First-principles data

- MoO2Br2 adsorbed on Mo/Si-terminated tetragonal MoSi2(110): rev-vdW-DF2 longest Mo-O bond length within the adsorbate 1.91 Å